Simulation summary

* orthorhombic Al4PAsSb2 (space group Pmm2): DFT (r2SCAN) (remark: without LO-TO splitting) highest-frequency Γ mode without LO–TO splitting 401 1/cm
* tetragonal RhMo2Nb3 (space group P4/mmm): PET-OMAD-S (machine-learned potential) (remark: without LO-TO splitting) highest-frequency Γ mode without LO–TO splitting 252 1/cm
* cubic AlCo2Cr (space group Fm-3m), under biaxial strain of +2% in the (001) plane, other dimensions fixed: DFT (r2SCAN) (remark: without LO-TO splitting) highest-frequency Γ mode without LO–TO splitting 344 1/cm
* trigonal InCdCrF6 (space group P312), with the lattice vectors of MoCdInF6: PET-OMat-S (machine-learned potential) (remark: without LO-TO splitting) highest-frequency Γ mode without LO–TO splitting 457 1/cm